Computed values

[PET-MAD-S 1.6 (machine-learned potential)] Al4As4GaP in R3m, #160: arithmetic mean of the Voigt and Reuss shear moduli = 41.31 GPa, modulus of elasticity (Hill average) = 103.5 GPa, elastic constant C11 = 133.1 GPa, elastic constant C12 = 42.30 GPa, elastic constant C13 = 33.70 GPa, elastic constant C33 = 142.8 GPa
[SevenNet-0 (machine-learned potential)] Ga3Ge2NiSc3 in P-62m, #189: arithmetic mean of the Voigt and Reuss shear moduli = 23.84 GPa, modulus of elasticity (Hill average) = 65.84 GPa, elastic constant C11 = 123.1 GPa, elastic constant C12 = 85.37 GPa, elastic constant C13 = 71.68 GPa, elastic constant C33 = 125.1 GPa
[SevenNet-0 (machine-learned potential)] B6N5P in Pmm2: arithmetic mean of the Voigt and Reuss shear moduli = 168.6 GPa, modulus of elasticity (Hill average) = 412.2 GPa, Voigt-Reuss-Hill Poisson ratio ν_VRH = 0.223, hardness (Vickers, empirical estimate) = 25.45 GPa, aggregate compressional wave velocity VP = 11.82 km s⁻¹, polycrystalline shear wave velocity = 7.058 km s⁻¹
[PET-MAD-S 1.6 (machine-learned potential)] Ba2CaLaSb2 in P-4m2, #115 (remark: doubtful: the cell is unstable against strain in DFT): arithmetic mean of the Voigt and Reuss shear moduli = 18.81 GPa, modulus of elasticity (Hill average) = 47.56 GPa, elastic constant C11 = 53.89 GPa, elastic constant C12 = 23.94 GPa, elastic constant C13 = 19.96 GPa, elastic constant C33 = 67.94 GPa